{"formula": "orthorhombic Li3Zr8N12", "sg": "Cmmm", "xc": "r2SCAN", "ΔEf [eV per atom]": -1.62}
{"formula": "rhombohedral CaAl4ON4", "sg": "R3m", "xc": "r2SCAN", "ΔEf [eV per atom]": -1.88}
{"formula": "cubic magnesium polonide", "sg": "F-43m", "xc": "r2SCAN+rVV10", "ΔEf [eV per atom]": -0.73}
{"formula": "monoclinic Pb2SnTa4O13", "sg": "Cm", "xc": "PBEsol", "ΔEf [eV per atom]": -2.46}
{"formula": "Ba2LaAu2Zn", "sg": "P4/mmm", "xc": "r2SCAN", "ΔEf [eV per atom]": -0.58}
{"formula": "orthorhombic YTaB4", "sg": "Pbam", "xc": "r2SCAN", "ΔEf [eV per atom]": -0.69}
{"formula": "orthorhombic LiMgIn2S4", "sg": "Imma", "xc": "r2SCAN", "ΔEf [eV per atom]": -1.04}
{"formula": "tetragonal ordered Mg0.875Zn0.125O", "sg": "P4/mmm", "xc": "r2SCAN", "ΔEf [eV per atom]": -2.79}
{"formula": "tetragonal calcium molybdate", "sg": "I41/amd", "xc": "HSE06", "ΔEf [eV per atom]": -2.53, "measured": "CaMoO4 (I41/a): formation enthalpy -1544.6 kJ/mol, or -2.6681 eV/atom (298 K)"}
{"formula": "C40 niobium disilicide", "sg": "P6222", "xc": "r2SCAN", "ΔEf [eV per atom]": -0.54, "measured": "formation enthalpy -32.1 kcal/mol (298 K)"}
{"formula": "tetragonal MgGa2GeN4", "sg": "I-42m", "xc": "r2SCAN+rVV10", "ΔEf [eV per atom]": -0.72}
{"formula": "rhombohedral ordered Mg0.8Zn0.2Se0.2S0.8", "sg": "R3m", "xc": "HSE06", "ΔEf [eV per atom]": -1.43}
{"formula": "rhombohedral HfNbN2", "sg": "R-3m", "xc": "r2SCAN", "ΔEf [eV per atom]": -1.53}
{"formula": "trigonal CrUTiO6", "sg": "P312", "xc": "r2SCAN", "ΔEf [eV per atom]": -3.17}
{"formula": "HfZrN2", "sg": "P4/mmm", "xc": "r2SCAN", "ΔEf [eV per atom]": -1.93}
{"formula": "monoclinic Cs2RbAg2GaS4", "sg": "P21/c", "xc": "r2SCAN+rVV10", "ΔEf [eV per atom]": -0.97}